Within r²SCAN, substitutional Ni on the B site (NiB) in c-boron nitride (N↑ − N↓ equivalent to 3 μB at q = 0 and 2 μB at q = -1) is found to have a mass-weighted displacement ΔQ between charge states 0 and -1 of 0.75 amu^½ Å and a maximum ionic displacement between the 0 and -1 charge states of 0.08 Å. monatomic carbon adsorbed on the Si-terminated (112) facet of tetragonal-phase WSi2 after adsorption of 12.1 oxygen atoms per square nanometer (in-plane cell area 1.24 nm²) was studied in rev-vdW-DF2 (remark: the surface itself rearranges; the layer rearranges into a higher form than its reference, and a lower one may exist; may include a further rebuilding of the surface), where its q_Bader(ads) equals -1.68 e, its ΔΦ_ads equals 0.37 eV and its maximum harmonic vibrational wavenumber of the adsorbate equals 836 cm^-1. Within PBEsol ΔSCF on r2SCAN+rVV10 geometries, a Zr atom (in C8H25N4Zr; bonded to 4 N, and to O of the surface) of reacted Zr(NMe2)4 (turned into C8H25N4Zr (with H from the slab, on O)) on Si0.5Ge0.5(100), with OH on each dimer's Si and H on its Ge, on alternate sides of the row (coverage 0.82 per nm²) (remark: its lab check passed, but had no case like this; one random arrangement of the alloy; its calibration, in a metal, may not carry over; other products may be lower; less sure, as electrons probably drifted into a level that the hole pulls down; less sure for a transition metal in a compound) is found to have a BE(Zr 3d5/2) relative to E_vac of the surface prior to adsorption (single-line experimental calibration) of 184.58 eV. rhodium silicide (P213) (B20 structure, shear plane (001), shear direction [110], other stress components held at zero) was studied in r²SCAN, where its volumetric strain at a shear strain of 20.1% equals 2.1 %, its volumetric strain at a shear strain of 21% equals 2.5 %, its volumetric strain at a shear strain of 21.9% equals 3.1 %, its volumetric strain at a shear strain of 22.8% equals 3.7 % and its volumetric strain at a shear strain of 24.5% equals 4.8 %. Within r2SCAN+rVV10, a C atom (in C4H10GaO3; bonded to 2 H, O and C) of the adsorbed product of the step O-GaEt2* + O3 → O-GaEt(OOOEt)* (earlier: GaEt3 binds at O-H and loses Et as C2H6) on (101) face of alpha-cristobalite SiO2 carrying 4.9 hydroxyls per square nanometre as single silanols (adsorption density 0.61 nm⁻²) (remark: the product may have lower forms) is found to have a length of the C–H bond of 1.09 Å, a length of the C–O bond of 1.43 Å, a carbon–carbon bond length of 1.51 Å and a z − z(top heavy atom of the adsorbate-free surface) of 1.1 Å. Within LAK on r2SCAN geometries, an O atom (bonded to 1 In, 2 Ga and 1 Zn; 3.99 Å from the defect) at interstitial H (charge -1; as a hydroxyl; nearest metals Zn at 2.3 Å, In at 2.4 Å, In at 2.5 Å, In at 3.0 Å and In at 3.2 Å) in amorphous In-Ga-Zn oxide (In:Ga:Zn = 3:1:1) (remark: such values missed their lab check; a learned potential made the glass; it may ionize in a larger cell; metals trap two of the electrons, and in HSE06 such forms are almost never as stable as charge +1) is found to have a C_Q (e²qQ/h) of ¹⁷O of 3.35 MHz. Within ωB97M-V without VV10//ωB97X-D3(BJ), gaseous Cr(CO)5(NCMe) (name: (acetonitrile)pentacarbonylchromium) (remark: not checked against measurements) is found to have an electronic contribution to the mean static polarizability of 21.7 Å³. Within rev-vdW-DF2, the reaction HCOOH* → COOH* + H* on Ru(0001) precovered with 2.9 PF3 per nm² (1.02 nm² cell) (remark: this method missed its lab check on clean surfaces' barriers; any barrier to entering the layer is left out) is found to have a saddle-point energy with respect to the gaseous reactant of -0.60 eV. Within PBEsol on HSE06 geometries, the complex formed by substitutional C on the O site and substitutional F on the O site (CO–FO) in α-aluminium oxide (R-3c) (charge +1, spin 1, about C1 symmetry, nucleus: O with 4 Al at 1.86 to 1.98 Å, 2.72 Å from the atom with the most spin) (remark: the ground state is unsure) is found to have an a_iso(¹⁷O) of -11.1 MHz, an axial component of the ¹⁷O hyperfine tensor, (A∥ − A_iso)/2 of -3.61 MHz, a ¹⁷O nuclear quadrupole coupling e²Qq/h of 2.05 MHz and a local spin population from Voronoi analysis of 0.046 electrons. Fe diffusion by exchange with a vacancy in niobium mononitride (P-6m2) (N-site substitutional–vacancy pair, vacancy also on the N site) was studied in r²SCAN (remark: not checked against measurements), where its binding energy of the solute–vacancy pair (positive values mean binding) equals 2.05 eV. The reaction H2O → OH* + H* (dissociative adsorption) on adsorbate-free RuO2(110) (A = 1.18 nm² per surface cell) was studied in rev-vdW-DF2//r2SCAN+rVV10 (remark: r2SCAN+rVV10 missed its lab check on barriers; its electronic state is in doubt; r2SCAN+rVV10's magnetism here may be an artefact), where its activation barrier relative to the adsorbed state equals 0.07 eV, its apparent barrier referenced to separated reactants equals -1.20 eV and its activation energy of the reverse reaction equals 0.10 eV. Within r2SCAN ΔSCF on r2SCAN+rVV10 geometries, an O atom (in C2H3O2; bonded to C, and to 2 Y of the surface) of reacted acetic acid (split into C2H3O2 (on Y) and H (on O)) on bixbyite-phase Y2O3 (111) surface after fluorination (3.1 × 10¹⁴ bridging F atoms/cm²) (adsorption density 0.52 nm⁻²) (remark: its lab check passed, but had no case like this; other products may be lower) is found to have a BE(O 1s) relative to E_vac of the surface prior to adsorption (single-line experimental calibration) of 536.64 eV, an O 1s core-level shift with respect to the substrate line of 2.67 eV, an initial-state term of ΔE_B(O 1s) relative to the substrate line of 1.55 eV and a final-state (screening) contribution to the O 1s binding energy shift from the substrate line of 1.12 eV. Within LAK on r2SCAN geometries, S-substituted SiGe (F-43m, 3.12% S occupancy on the Ge site, 7.3×10²⁰ cm⁻³) (ordered alloy at its undoped r2SCAN lattice constants, regularly spaced neutral dopants with local -43m symmetry, without spin-orbit effects) (remark: not checked against measurements; another form is close in energy, and other methods may prefer it; a negative gap means that bands overlap; its carriers are neither clearly free nor bound) is found to have a calculated E_LUMO − E_HOMO of the doped cell over the sampled k-points of -0.050 eV. Within r²SCAN, an ordered alloy with Ge substituting for 1 of 8 In atoms in indium(III) phosphide (F-43m) (F-43m In7GeP8 cell, zero net charge, (111)[11-2] shear deformation with all other strains free to relax) is found to have an elastic strain energy per atom at a shear strain of 1.4% of 0.3 meV/atom, an elastic strain energy per atom at a shear strain of 3.5% of 2.1 meV/atom, an elastic strain energy per atom at a shear strain of 7% of 7.8 meV/atom, an elastic strain energy per atom at a shear strain of 10.5% of 16.4 meV/atom, an elastic strain energy per atom at a shear strain of 14% of 27.4 meV/atom and an elastic strain energy per atom at a shear strain of 17.5% of 40.6 meV/atom. Substitutional C on the O site (CO) in β-gallia (threefold O site with two tetrahedral Ga neighbors, charge -1, 1 unpaired electron(s), no free-carrier scattering, 1×10²⁰ cm⁻³, direction-averaged) was studied in PBEsol (partly with r2SCAN force constants) + T-matrix and Boltzmann transport (remark: the same calculation in r2SCAN missed its lab check on dopants that give free carriers; the defect's scattering is probably a little low; leaves out scattering by the defect's spin or reorientation; probably a little high, from the phonon mesh), where its reduction in lattice thermal conductivity at 300 K equals 5.7 % and its additional thermal resistivity at 300 K equals 3.5 m K/kW. Within HISS, near-interface V_Ge in a SiO2/Si0.5Ge0.5(001) stack (Si0.5Ge0.5 strained to the Si lattice) (distance into Si0.5Ge0.5 from interface 1: 6.4 Å, first coordination shell of 2 Ge and 2 Si) (remark: one site in one model; shallow levels aren't counted; a nearby site is lower; a lower state of another sort isn't counted) is found to have a most stable defect charge state with the Fermi energy at the valence-band maximum of Si0.5Ge0.5 of 0.00 e and a stable charge state for the Fermi level at the Si0.5Ge0.5 conduction band minimum of -2 e. Within HSE06 on r2SCAN geometries, a Zn atom (bonded to 4 O at 1.91 to 2.10 Å) in amorphous oxide with a metal composition of In:Ga:Zn = 4:1:1 (undefected host, quenched structure no. 6) (remark: such values missed their lab check; a learned potential made the glass; the sign means little, as η is near 1) is found to have a ⁶⁷Zn quadrupole coupling constant (C_Q) of 24.5 MHz. an N vacancy near the Si3N4/Al0.25Ga0.75N interface, polar faces of Al0.25Ga0.75N (3.9 Å into the Al0.25Ga0.75N from interface 1, the metal face, (0001), of Al0.25Ga0.75N against Si3N4, total charge +1, reaction: the N vacancy + H2 → 2 H on its cations) was studied in HISS (remark: one path at one site in one model; not checked against measurements), where its E_TS − E_IS equals 0.17 eV, its reverse reaction barrier equals 2.55 eV and its ΔE_rxn equals -2.38 eV. Within r²SCAN, an In atom (bonded to 6 O; 3.63 Å from the defect) at an O vacancy holding one H (charge +1; as H on metal; the missing O was bonded to 3 Ga; nearest metals Ga at 1.8 Å, Ga at 1.8 Å, Ga at 3.3 Å, Ga at 3.4 Å and Ga at 3.4 Å) in amorphous In-Ga-Zn oxide (In:Ga:Zn = 1:3:2) (remark: not checked against measurements; a learned potential made the glass; without the cell's charged background, about 0.2 eV higher per unit of positive charge; with the core hole its sign may differ) is found to have an initial-state contribution to the In 1s binding energy shift from the average over In atoms in the defect-free film of 0.43 eV and an initial-state In 1s core-level binding energy shift relative to the same atom in the defect-free structure of -0.03 eV. A Ti atom (bonded to 4 N, and to 2 Si of the surface) of intact adsorbed Ti(NMe2)4 on clean (001) face of TiSi2 in the C54 structure (adsorption density 0.64 nm⁻²) was studied in PBEsol ΔSCF on r2SCAN+rVV10 geometries (remark: not checked against measurements; the thin slab distorts; the surface is metastable, as it has a lower form; partly dissociated, with a bond stretched by over 18%; less sure for a transition metal in a compound), where its core-level Ti 2p3/2 binding-energy shift (relative to Ti bonded to 4 N in gaseous Ti(NMe2)4, after adding the adsorbate-free surface's work function) equals -1.53 eV. Within ωB97X-D3(BJ), the gas-phase protolysis Ga(CH3)(NH2)2 + NH3 → Ga(NH2)3 + CH4 is found to have a ΔS_r(T = 298 K, P = 1 bar) of -9.0 J/(mol K) and a reaction zero-point energy change ΔE_ZPE of -0.5 kJ mol⁻¹. Within rev-vdW-DF2, Fe(C7H4F6P)2(s) (molecular solid, space group: C2/c, formula units per primitive cell: 2) (remark: this method missed its lab check on differences between like compounds; this functional's sublimation energies depend on the pseudopotentials) is found to have a ΔE_sub (static, no vibrations) of 115.8 kJ mol⁻¹, a sublimation enthalpy ΔH_sub at 298 K of 111.0 kJ mol⁻¹, a rigid-molecule static sublimation energy (in-crystal molecular geometry) of 121.6 kJ mol⁻¹ and a single-molecule energy change on optimisation in vacuo from the solid-state geometry of -5.8 kJ mol⁻¹. The complex formed by substitutional F on the O site and a missing O atom (FO–VO) in zirconium orthosilicate (I41/amd) (charge -2, spin 1/2, about Cs symmetry, nucleus: Zr with 7 O at 2.23 to 2.79 Å and 1 Si at 2.52 Å, with the most spin) was studied in r2SCAN on HSE06 geometries (remark: hardly checked against measurements for such a metal; much of the isotropic part may be the PAW potential's error; the isotropic part is numerically unsure by about 3 MHz; the orbital term is left out, and may be large; the isotropic part lacks core polarization; in a test radical the isotropic part was over 25% off the all-electron value), where its ⁹¹Zr isotropic hyperfine coupling constant equals 69.2 MHz. Within RPBE, oxygen vacancy near the interface of silicon (001) with HfO2 (1.1 Å into the amorphous HfO2 from interface 1, the upper (001) face of Si against HfO2, total charge 0, reaction: the O vacancy + H2 → 2 H on its cations) (remark: one path at one site in one model; the bonds that change differ from those named; not checked against measurements) is found to have an energy of the final state with respect to the neutral site plus free H2 of 0.34 eV. Hf0.5Zr0.5O2 (polar orthorhombic Pca2₁) doped with Sr on 3.12% of the cation sublattice and charge-balanced by vacancies on 1.56% of O sites ((001) film, -3% biaxial strain, Zr16Hf15SrO63 SQS cell, homogeneous polarization switching via Pbcm with O crossing the cation planes) was studied in PBEsol (remark: not checked against measurements), where its energy barrier for polarization reversal equals 112.3 meV per formula unit, its energy of the switched state relative to the initial state, with the dopant sites unchanged equals 0.6 meV per formula unit and its P_s along c (ΔP/2) equals 63.4 μC/cm². Within binary-encounter-Bethe (BEB) theory on G0W0 levels//ωB97X-D3(BJ), gaseous SiCl2(OMe2) (name: dichloro(dimethyl ether)silicon) (remark: not checked against measurements) is found to have a 10 eV total electron ionisation (EI) cross-section of 0.321 Å², a 12 eV total electron ionisation (EI) cross-section of 1.06 Å², a 15 eV total electron ionisation (EI) cross-section of 3.29 Å², a 20 eV total electron ionisation (EI) cross-section of 7.40 Å², a 30 eV total electron ionisation (EI) cross-section of 13.2 Å² and a 50 eV total electron ionisation (EI) cross-section of 17.7 Å². the aqueous conversion of [Au(C3H2O4)(OH)(H2O)] (square planar, singlet, ligand bound by 2 carboxyl O) to [Au(C3H3O4)(OH)2(H2O)] (square planar, singlet, ligand bound by 1 carboxyl O, protonated at carboxyl O) (balanced by liquid water; ligand, in any protonation state: malonate) was studied in ωB97M-V/SMD//B3LYP-D4 with 12 explicit outer waters and a learned potential's vibrations (remark: not checked against measurements; unsure by about 10 kJ/mol), where its standard Gibbs energy difference (products − reactants) at 25 °C equals 4.0 kJ mol⁻¹. An In atom (bonded to 6 O; 3.96 Å from the defect) at interstitial H (charge +1; as a hydroxyl; nearest metals In at 2.5 Å, In at 2.7 Å, In at 2.9 Å, In at 3.0 Å and In at 3.1 Å) in amorphous ternary oxide containing indium and gallium in a mole ratio of 3 to 1 was studied in LAK on r2SCAN geometries (remark: such values missed their lab check, which had only other elements; a learned potential made the glass), where its ¹¹⁵In quadrupole coupling C_Q (eQV_zz/h) equals -139 MHz. The band of the bend of SiH bonded to Ge and two Si (2 modes per cell) beside the reacting site before the step Si2H6(g) → Si2H5* + H* (at two bonded surface atoms (bare Si and bare Ge)) on otherwise H-saturated Si(110) surface (in-plane cell area of 1.3 nm²) was studied in r2SCAN+rVV10, where its intensity-weighted centroid of the harmonic frequencies equals 622 cm^-1 and its harmonic frequency with H replaced by D equals 460 cm^-1. Pd diffusion by exchange with a vacancy in tantalum mononitride (P-62m) (Ta-site substitutional–vacancy pair, vacancy also on the Ta site) was studied in PBEsol on r2SCAN geometries (remark: not checked against measurements; activation energies built on it missed their lab check), where its migration barrier E_m (∥ [001]) equals 3.97 eV, its upper bound on the migration barrier for three-dimensional diffusion equals 5.28 eV and its highest transition-state energy among the impurity hops, referenced to the ground-state impurity–vacancy complex equals 3.97 eV. Within binary-encounter-Bethe (BEB) theory on G0W0 levels//ωB97X-D3(BJ), gaseous GeCl3(NCO) (name: trichloro(isocyanato)germane) (remark: not checked against measurements) is found to have a 100 eV total electron ionisation (EI) cross-section of 16.3 Å², a 200 eV total electron ionisation (EI) cross-section of 12.9 Å², a 500 eV total electron ionisation (EI) cross-section of 7.58 Å² and a 1000 eV total electron ionisation (EI) cross-section of 4.59 Å². Within rev-vdW-DF2, SiCl4 adsorbed on Ni/Si-terminated NiSi(111) precovered with 1.9 Me-amd per nm² (1.54 nm² cell, Me-amd: N,N'-dimethylacetamidinate) (remark: this method missed its lab check on clean surfaces; the search may have missed a lower arrangement of the layer; the clean surface's cell may differ in width) is found to have a ΔΔE_ads vs. clean surface (positive = weaker binding) of -0.12 eV.